{"compound": "the reaction HCOOH* → HCO* + OH* on Ru(0001) precovered with 2.9 CH2CHCH2 per nm²", "system": "1.02 nm² cell", "method": "harmonic transition-state theory on RPBE//rev-vdW-DF2", "log10 of the forward rate constant in s⁻¹ (200 °C)": 7.7, "log10 of the forward rate constant in s⁻¹ (300 °C)": 8.5, "log10 of the forward rate constant in s⁻¹ (400 °C)": 9.1}
{"compound": "reaction Si2H6* → SiH3SiH2* + H* on Si-terminated PtSi(011) (axes b < a < c) precovered with 3.8 CH2CHCH2 per nm²", "system": "slab cell with a surface area of 1.58 nm²", "method": "harmonic transition-state theory on RPBE//rev-vdW-DF2", "remark": "the saddle has no imaginary mode on a rigid slab; the barrier may be too low, as DFT didn't follow the whole path; the reactant is unbound in this method, so this means little", "log10 of the forward rate constant in s⁻¹ (200 °C)": -1.0, "log10 of the forward rate constant in s⁻¹ (300 °C)": 1.1, "log10 of the forward rate constant in s⁻¹ (400 °C)": 2.5}
{"compound": "the reaction RuCl2(CO)3* → RuCl2(CO)2* + CO* on Al-terminated RuAl(100) precovered with 3.7 C2H5 per nm²", "system": "1.07 nm² cell", "method": "harmonic transition-state theory on RPBE//rev-vdW-DF2", "remark": "the layer rearranges into a higher form than its reference, and a lower one may exist; may be too fast, as any rise to the separated fragments isn't counted", "log10 of the forward rate constant in s⁻¹ (200 °C)": -1.2, "log10 of the forward rate constant in s⁻¹ (300 °C)": 1.0, "log10 of the forward rate constant in s⁻¹ (400 °C)": 2.6}
{"compound": "SiCl4* → SiCl3* + Cl* on O-precovered, Si-terminated tetragonal WSi2(112) (12.1 O/nm²)", "system": "slab cell with a surface area of 1.24 nm²", "method": "harmonic transition-state theory on r2SCAN+rVV10//rev-vdW-DF2", "remark": "the same calculation in rev-vdW-DF2 missed its lab check on clean surfaces' barriers; the surface itself rearranges; the barrier may be too high, as the path starts above the reactants' lowest state; the layer rearranges into a higher form than its reference, and a lower one may exist; may include a further rebuilding of the surface; the barrier may be too low, as DFT didn't follow the whole path; may be too fast, as any rise to the separated fragments isn't counted", "log10 of the forward rate constant in s⁻¹ (200 °C)": -9.5, "log10 of the forward rate constant in s⁻¹ (300 °C)": -5.6, "log10 of the forward rate constant in s⁻¹ (400 °C)": -2.8}
{"compound": "reaction Ni(EtCp)2* → Ni(EtCp)* + (EtCp)* on Al/Ni-terminated NiAl(110) precovered with 7.3 CH3 per nm²", "system": "slab cell with a surface area of 1.64 nm²", "method": "harmonic transition-state theory on RPBE//rev-vdW-DF2", "remark": "the barrier may be too high, as the path starts above the reactants' lowest state; a lower path, on which other bonds change too, may exist; may be too fast, as any rise to the separated fragments isn't counted; the reactant is unbound in this method, so this means little", "log10 of the forward rate constant in s⁻¹ (200 °C)": -25.2, "log10 of the forward rate constant in s⁻¹ (300 °C)": -18.6, "log10 of the forward rate constant in s⁻¹ (400 °C)": -14.0}
{"compound": "fragmentation of surface-bound Al(CH3)3 into surface-bound Al(CH3)2 and CH3 on the (211) face of rhodium initially covered by 7.5 CH3/nm²", "system": "slab cell with a surface area of 1.07 nm²", "method": "harmonic transition-state theory on optB88-vdW//rev-vdW-DF2", "remark": "the same calculation in rev-vdW-DF2 missed its lab check on clean surfaces' barriers; an adsorbed state may be short-lived; it may split as it lands; the layer rearranges into a higher form than its reference, and a lower one may exist; may be too fast, as any rise to the separated fragments isn't counted", "log10 of the forward rate constant in s⁻¹ (200 °C)": -3.9, "log10 of the forward rate constant in s⁻¹ (300 °C)": -1.6, "log10 of the forward rate constant in s⁻¹ (400 °C)": 0.1}
{"compound": "reaction ScCp2Cl* → ScCpCl* + (Cp)* on Al/Sc-terminated Al3Sc(111) precovered with 10.3 Sc per nm²", "system": "slab cell with a surface area of 2.03 nm²", "method": "harmonic transition-state theory on r2SCAN+rVV10//rev-vdW-DF2", "remark": "the same calculation in rev-vdW-DF2 missed its lab check on clean surfaces' barriers; the program warned about an electronic state; an adsorbed state may be short-lived; it may split as it lands; may include the slab's own magnetism; DFT didn't follow the whole path; may be too fast, as any rise to the separated fragments isn't counted", "log10 of the forward rate constant in s⁻¹ (200 °C)": 9.2, "log10 of the forward rate constant in s⁻¹ (300 °C)": 9.9, "log10 of the forward rate constant in s⁻¹ (400 °C)": 10.4}
{"compound": "surface reaction Si2Cl6(a) → 2 SiCl3(a) on Si-terminated TaSi2 (10-12) precovered with 7.9 Cl per square nanometre", "system": "slab cell with a surface area of 1.53 nm²", "method": "harmonic transition-state theory on r2SCAN+rVV10//rev-vdW-DF2", "remark": "the same calculation in rev-vdW-DF2 missed its lab check on clean surfaces' barriers; the surface itself rearranges; the layer rearranges into a lower form than its reference; an adsorbed state may be short-lived; the barrier may be too high, as the path starts above the reactants' lowest state; counts from the reactant's rearranged layer; the top may be too high, as its layer is in a higher form than the reactant's; may include a further rebuilding of the surface; DFT didn't follow the whole path; may be too fast, as any rise to the separated fragments isn't counted", "log10 of the forward rate constant in s⁻¹ (200 °C)": -20.2, "log10 of the forward rate constant in s⁻¹ (300 °C)": -14.7, "log10 of the forward rate constant in s⁻¹ (400 °C)": -10.8}
{"compound": "reaction NH* → H* + N* on Al/Co-terminated CoAl(110) precovered with 6.6 AlCl per nm²", "system": "slab cell with a surface area of 0.91 nm²", "method": "harmonic transition-state theory on optB88-vdW//rev-vdW-DF2", "remark": "the same calculation in rev-vdW-DF2 missed its lab check on clean surfaces' barriers; the barrier may be too high, as the path starts above the reactants' lowest state; the layer rearranges into a higher form than its reference, and a lower one may exist", "log10 of the forward rate constant in s⁻¹ (200 °C)": -4.4, "log10 of the forward rate constant in s⁻¹ (300 °C)": -1.2, "log10 of the forward rate constant in s⁻¹ (400 °C)": 1.0, "log10 of the backward rate constant in s⁻¹ (300 °C, per site at unit coverages)": -1.6}
{"compound": "CH3CH2OH* → CH3CHOH* + H* on Ir(111) precovered with 7.8 CO/nm²", "system": "slab cell with a surface area of 1.03 nm²", "method": "harmonic transition-state theory on optB88-vdW//rev-vdW-DF2", "remark": "the same calculation in rev-vdW-DF2 missed its lab check on clean surfaces' barriers; the layer rearranges into a higher form than its reference, and a lower one may exist", "log10 of the forward rate constant in s⁻¹ (200 °C)": 1.2, "log10 of the forward rate constant in s⁻¹ (300 °C)": 3.2, "log10 of the forward rate constant in s⁻¹ (400 °C)": 4.6, "log10 of the backward rate constant in s⁻¹ (300 °C, per site at unit coverages)": 5.7, "log10 of the reaction probability per collision from the gas (300 °C, if the layer doesn't block it)": -8.9}
{"compound": "reaction Zr(C2H5)F3* + H* → ZrF3* + C2H6* on Al-terminated D023-ZrAl3(110)", "method": "harmonic transition-state theory on optB88-vdW//rev-vdW-DF2", "remark": "the same calculation in rev-vdW-DF2 missed its lab check on barriers; the saddle is only one stage's, and another may be higher; DFT didn't follow the whole path", "log10 of the forward rate constant in s⁻¹ (200 °C, per site at unit coverages)": 4.5, "log10 of the forward rate constant in s⁻¹ (300 °C, per site at unit coverages)": 6.1, "log10 of the forward rate constant in s⁻¹ (400 °C, per site at unit coverages)": 7.2, "log10 of the backward rate constant in s⁻¹ (300 °C, per site at unit coverages)": 7.5}
{"compound": "NH3* → NH2* + H* on Mo(321) precovered with 3.6 N(CH3)2/nm²", "system": "slab cell with a surface area of 1.11 nm²", "method": "harmonic transition-state theory on optB88-vdW//rev-vdW-DF2", "remark": "the same calculation in rev-vdW-DF2 missed its lab check on clean surfaces' barriers", "log10 of the forward rate constant in s⁻¹ (200 °C)": 7.1, "log10 of the forward rate constant in s⁻¹ (300 °C)": 8.1, "log10 of the forward rate constant in s⁻¹ (400 °C)": 8.8, "log10 of the backward rate constant in s⁻¹ (300 °C, per site at unit coverages)": -3.7}
{"compound": "CCHCHCHCHC(ads) → CCHCHCHCC(ads) + H(ads) on the Pt(111) surface", "method": "harmonic transition-state theory on r2SCAN+rVV10//rev-vdW-DF2", "remark": "the same calculation in rev-vdW-DF2 missed its lab check on barriers", "log10 of the forward rate constant in s⁻¹ (200 °C)": 1.7, "log10 of the forward rate constant in s⁻¹ (300 °C)": 3.7, "log10 of the forward rate constant in s⁻¹ (400 °C)": 5.1, "log10 of the backward rate constant in s⁻¹ (300 °C, per site at unit coverages)": 4.1}
{"compound": "reaction MoO2Cl2* → MoO2Cl* + Cl* on Si-terminated tetragonal MoSi2(112) precovered with 4.0 N(CH3)2 per nm²", "system": "slab cell with a surface area of 1.24 nm²", "method": "harmonic transition-state theory on optB88-vdW//rev-vdW-DF2", "remark": "the same calculation in rev-vdW-DF2 missed its lab check on clean surfaces' barriers; the surface itself rearranges; it may split as it lands; the saddle has no imaginary mode on a rigid slab; may be too fast, as any rise to the separated fragments isn't counted", "log10 of the forward rate constant in s⁻¹ (200 °C)": 11.1, "log10 of the forward rate constant in s⁻¹ (300 °C)": 11.4, "log10 of the forward rate constant in s⁻¹ (400 °C)": 11.6}
{"compound": "the reaction AlH(Cp)* → Al(Cp)* + H* on Al/Ir-terminated IrAl(110)", "method": "harmonic transition-state theory on optB88-vdW//rev-vdW-DF2", "remark": "the same calculation in rev-vdW-DF2 missed its lab check on barriers; an adsorbate's ring lies on the surface, and has nearly left its metal; DFT didn't follow the whole path", "log10 of the forward rate constant in s⁻¹ (200 °C)": 6.3, "log10 of the forward rate constant in s⁻¹ (300 °C)": 7.5, "log10 of the forward rate constant in s⁻¹ (400 °C)": 8.3}
{"compound": "elementary step cyclo[CCHCHCHCH]* → cyclo[CCCHCHCH]* + H* on the Al/Cu-terminated θ-CuAl2(101) surface", "method": "harmonic transition-state theory on rev-vdW-DF2", "remark": "this method missed its lab check on barriers", "log10 of the forward rate constant in s⁻¹ (200 °C)": 0.0, "log10 of the forward rate constant in s⁻¹ (300 °C)": 2.3, "log10 of the forward rate constant in s⁻¹ (400 °C)": 4.0, "log10 of the backward rate constant in s⁻¹ (300 °C, per site at unit coverages)": 3.8}
{"compound": "the reaction HfCpCl2* → HfCpCl* + Cl* on Si-terminated HfSi(210) (axes b < c < a)", "method": "harmonic transition-state theory on rev-vdW-DF2", "remark": "this method missed its lab check on barriers", "log10 of the forward rate constant in s⁻¹ (200 °C)": 6.3, "log10 of the forward rate constant in s⁻¹ (300 °C)": 7.4, "log10 of the forward rate constant in s⁻¹ (400 °C)": 8.2}
{"compound": "formation of SiH3SiH2SiH2* and H* from Si3H8* on the Ni/Si-terminated NiSi(111) slab with CH2CHCH2 preadsorbed at a surface density of 1.7 nm⁻²", "system": "slab cell with a surface area of 1.16 nm²", "method": "harmonic transition-state theory on RPBE//rev-vdW-DF2", "remark": "the saddle has no imaginary mode on a rigid slab; the saddle is mainly another motion than the bond's breaking; the reactant is unbound in this method, so this means little", "log10 of the forward rate constant in s⁻¹ (200 °C)": 9.9, "log10 of the forward rate constant in s⁻¹ (300 °C)": 10.3, "log10 of the forward rate constant in s⁻¹ (400 °C)": 10.6}
{"compound": "SiI3CH3* → CH3* + SiI3* on Si/Ti-terminated Ti5Si3(0001)", "method": "harmonic transition-state theory on RPBE//rev-vdW-DF2", "remark": "the program warned about an electronic state; it probably has a faster way to split; only an estimate, as no saddle converged; further bonds break past the saddle", "log10 of the forward rate constant in s⁻¹ (200 °C)": 5.5, "log10 of the forward rate constant in s⁻¹ (300 °C)": 7.0, "log10 of the forward rate constant in s⁻¹ (400 °C)": 8.0, "log10 of the backward rate constant in s⁻¹ (300 °C, per site at unit coverages)": -10.2, "log10 of the reaction probability per collision from the gas (300 °C)": -7.7}
{"compound": "the reaction SiH3SiH2* → SiH3* + SiH2* on Si-terminated Mo5Si3(110)", "method": "harmonic transition-state theory on optB88-vdW//rev-vdW-DF2", "remark": "the same calculation in rev-vdW-DF2 missed its lab check on barriers", "log10 of the forward rate constant in s⁻¹ (200 °C)": 8.2, "log10 of the forward rate constant in s⁻¹ (300 °C)": 9.0, "log10 of the forward rate constant in s⁻¹ (400 °C)": 9.5}
{"compound": "Ta(CH3)3Cl2* + Al* → Ta(CH3)3Cl* + AlCl* at the Al-terminated (110) facet of Al3Ta with 17.2 Al per nm² already preadsorbed", "system": "slab cell with a surface area of 1.4 nm²", "method": "harmonic transition-state theory on r2SCAN+rVV10//rev-vdW-DF2", "remark": "the same calculation in rev-vdW-DF2 missed its lab check on clean surfaces' barriers; a lower path, on which other bonds change too, may exist; may be too fast, as any rise to the separated fragments isn't counted", "log10 of the forward rate constant in s⁻¹ (200 °C, per site at unit coverages)": 6.6, "log10 of the forward rate constant in s⁻¹ (300 °C, per site at unit coverages)": 7.4, "log10 of the forward rate constant in s⁻¹ (400 °C, per site at unit coverages)": 8.0}
{"compound": "conversion of adsorbed [CH3][N]1[Si]2[N]([CH3])[C]12[CH3] into adsorbed cyclo[C(CH3)N(CH3)SiN(CH3)] on Ni(111)", "method": "harmonic transition-state theory on RPBE//rev-vdW-DF2", "remark": "an earlier saddle may be higher; further bonds break past the saddle", "log10 of the forward rate constant in s⁻¹ (200 °C)": -9.7, "log10 of the forward rate constant in s⁻¹ (300 °C)": -6.4, "log10 of the forward rate constant in s⁻¹ (400 °C)": -4.0, "log10 of the backward rate constant in s⁻¹ (300 °C)": 9.2}
{"compound": "SiCl3F* scission to SiCl3* + F* on Si-terminated ZrSi2 (021) (axis convention c < a < b)", "method": "harmonic transition-state theory on rev-vdW-DF2", "remark": "this method missed its lab check on barriers; a lower path, on which other bonds change too, may exist; DFT didn't follow the whole path", "log10 of the forward rate constant in s⁻¹ (200 °C)": 5.6, "log10 of the forward rate constant in s⁻¹ (300 °C)": 6.7, "log10 of the forward rate constant in s⁻¹ (400 °C)": 7.5, "log10 of the backward rate constant in s⁻¹ (300 °C, per site at unit coverages)": -2.1, "log10 of the reaction probability per collision from the gas (300 °C)": -6.7}
{"compound": "the reaction AlF* → Al* + F* on Al-terminated Ni2Al3(10-11)", "method": "harmonic transition-state theory on r2SCAN+rVV10//rev-vdW-DF2", "remark": "the same calculation in rev-vdW-DF2 missed its lab check on barriers", "log10 of the forward rate constant in s⁻¹ (200 °C)": 5.0, "log10 of the forward rate constant in s⁻¹ (300 °C)": 6.3, "log10 of the forward rate constant in s⁻¹ (400 °C)": 7.2, "log10 of the backward rate constant in s⁻¹ (300 °C, per site at unit coverages)": 4.4, "log10 of the reaction probability per collision from the gas (300 °C)": 0.0}